DFT results

Al7P5Sb2 (R3m) was studied in PET-MAD-S 1.6 (machine-learned potential), where its softest optical mode frequency at q = 0 (negative if unstable) equals 37.42 cm-1.

Within PBEsol, CuHfSi2 (P4/nmm) (-1.2% biaxial strain in the (001) plane) is found to have a softest optical mode frequency at q = 0 (negative if unstable) of 109.6 cm-1.

InNaSe2 (I-42d) was studied in PBEsol, where its softest optical mode frequency at q = 0 (negative if unstable) equals 46.54 cm-1, its ε∞ (isotropic average) equals 5.453 and its static refractive index n(0) averaged over directions equals 2.335.

Zn2Cd2Se3Te (Pm) (+4.5% shear strain between [001] and [010]) was studied in PBEsol, where its softest optical mode frequency at q = 0 (negative if unstable) equals 32.85 cm-1.

Within r2SCAN, NiRh2MgC (P4/mmm) (-2.4% biaxial strain in the (110) plane) (remark: doubtful) is found to have a softest optical mode frequency at q = 0 (negative if unstable) of -37.78 cm-1.

Na2HfCl2Br4 (C2/m) (on the lattice of In2HfCl2Br4) was studied in PBEsol, where its softest optical mode frequency at q = 0 (negative if unstable) equals -32.70 cm-1, its ε∞ (isotropic average) equals 3.334 and its static refractive index n(0) averaged over directions equals 1.826.

Within r2SCAN, Sb2ScAlO6 (R3m) (+0.75% shear strain between [1-100] and [0001]) is found to have a softest optical mode frequency at q = 0 (negative if unstable) of 70.97 cm-1, an ε∞ (isotropic average) of 4.527 and a static refractive index n(0) averaged over directions of 2.128.

Within r2SCAN, Bi2Mg4O (I4/mmm) is found to have a softest optical mode frequency at q = 0 (negative if unstable) of 65.26 cm-1.

Within PBEsol, AsNO (Cc) is found to have a softest optical mode frequency at q = 0 (negative if unstable) of 175.3 cm-1.

GaTi2Sb3 (P-4m2) was studied in PET-OMAD-S (machine-learned potential), where its softest optical mode frequency at q = 0 (negative if unstable) equals 84.59 cm-1.

Within LDA, PbCl4 (I-42m) is found to have a softest optical mode frequency at q = 0 (negative if unstable) of 59.42 cm-1.

Within r2SCAN+D3(BJ)-ATM, WIn6O12 (R-3) is found to have a softest optical mode frequency at q = 0 (negative if unstable) of 94.28 cm-1, an ε∞ (isotropic average) of 4.809, a static refractive index n(0) averaged over directions of 2.193 and a refractive index difference ne − no of -0.064.

InCuSb (P4/nmm) was studied in PBEsol, where its softest optical mode frequency at q = 0 (negative if unstable) equals 58.82 cm-1, its phonon contribution to the basal-plane electrical resistivity at 300 K equals 8.889 μΩ cm, its phonon-limited resistivity along the c axis at 300 K equals 11.66 μΩ cm, its λep equals 0.422 and its average distance an electron travels between collisions at 300 K equals 11.77 nm.

BiAgSF2 (Cmcm) was studied in PET-OMAD-S (machine-learned potential), where its softest optical mode frequency at q = 0 (negative if unstable) equals 34.57 cm-1.

Within rVV10, GeSbSe3 (R-3) (-0.5% uniaxial strain along [1-100]) is found to have a softest optical mode frequency at q = 0 (negative if unstable) of 34.08 cm-1.

Within MACE-MPA-0 (machine-learned potential), Zn3Ba2 (R-3m) is found to have a softest optical mode frequency at q = 0 (negative if unstable) of 54.11 cm-1.